SiCl2CH3(ads) → SiClCH3(ads) + Cl(ads) on Si-terminated CoSi2(111) by RPBE//rev-vdW-DF2 (remark: not checked against measurements) => reaction energy for separately adsorbed reactants and products 0.02 eV